First-principles data

At the HISS level, a regular gallium–oxygen bond near the interface of SiO2 on the polar faces of GaN (0.0 Å into the GaN from interface 1, the Ga face, (0001), of GaN against SiO2, total charge 0, reaction: among the atoms of Ga-O + HF, a step that breaks Ga-O, Ga-F and O-H and forms Ga-F, Ga-O and O-H) (remark: one path at one site in one model; not checked against measurements) shows an EIS − E(site⁰) − E(HF, gas) of -1.02 eV and a final-state energy, EFS, with the bare neutral site and HF in the gas phase as the energy zero of -1.71 eV.
According to RPBE, a regular Hf-O bond near the interface of amorphous HfO2 on monolayer WSe2 (2.4 Å into the amorphous HfO2 from interface 1, total charge 0, reaction: Hf-O + HF → Hf-F + H-O) (remark: one path at one site in one model; not checked against measurements) has an EIS − E(site⁰) − E(HF, gas) of 0.04 eV, an ETS relative to neutral site + HF(g) of 1.16 eV and a final-state energy, EFS, with the bare neutral site and HF in the gas phase as the energy zero of 0.00 eV.
According to HISS, the oxygen vacancy near the interface between a HfO2/SiO2 stack and Si0.5Ge0.5(001) strained to the silicon lattice (0.3 Å into the Si0.5Ge0.5 from interface 1, the upper (001) face of Si0.5Ge0.5 against SiO2, total charge 0, reaction: Si-Si + HF → Si-F + H-Si) (remark: one path at one site in one model; an end point may not be fully relaxed; not checked against measurements) has an EIS − E(site⁰) − E(HF, gas) of 0.53 eV and a final-state energy, EFS, with the bare neutral site and HF in the gas phase as the energy zero of -0.20 eV.
At the HSE level, V_O near the orthorhombic Hf0.5Zr0.5O2(100)/amorphous SiO2 interface (1.8 Å into the amorphous SiO2 from interface 1, total charge 0, reaction: Si-Si + HF → Si-F + H-Si) (remark: one path at one site in one model; an end point may not be fully relaxed; may include a change elsewhere in the stack; not checked against measurements) shows an EIS − E(site⁰) − E(HF, gas) of -0.23 eV and an ETS relative to neutral site + HF(g) of 1.50 eV.